According to DFT-r2SCAN, GdMg8Cu (space group C2/m) (remark: the magnetic order is undecided) has a net magnetization of 0.8 μ_B/atom.
According to DFT-PBE, K₂Hf₂O₅ (space group Fddd, No. 70) has a net magnetization of 0.0 μ_B/atom.